Calculated properties

| Compound | System | Theory | Remark | Result |
|---|---|---|---|---|
| gas-phase ion-pair formation e⁻ + IrH(chd) → IrH⁻ + chd⁺ + e⁻ | chd: 1,3-cyclohexadiene | ωB97M-V//ωB97X-D3(BJ) | not checked against measurements | thermodynamic threshold (T = 0 K) 9.66 eV |
| perovskite compound BaTiO₃ | (111) film at +2% biaxial strain, space group Cm, pseudocubic axes a ≤ b ≤ c | LDA | not checked against measurements | mean polar displacement Δ_Ti along a 0.114 angstrom; average polar shift of Ti in the b direction 0.109 angstrom; mean Ti polar displacement ⟨u_c⟩ 0.109 angstrom |
| MgO(100) clean surface | reaction MoO2Cl2 → MoO2Cl* + Cl* (dissociative adsorption), surface supercell of 1.41 nm² | r²SCAN+rVV10 | - | ZPE correction to the adsorption energy of the unreacted adsorbed state 0.03 eV |
| HfO₂(1̄11) (monoclinic, clean surface) | Si atom (in SiH3; bonded to 3 H, and to O of the surface) of reacted trisilylamine (split into SiH3 (on O) and H6NSi2 (on Hf)), adsorbed at a surface density of 0.76 × 10¹⁴ per cm² | HSE06 ΔSCF on r²SCAN+rVV10 geometries | its lab check passed, but had no case like this; other products may be lower | Si 2p3/2 XPS binding energy referred to the vacuum level of the surface before adsorption and calibrated to a single measured peak 106.71 eV |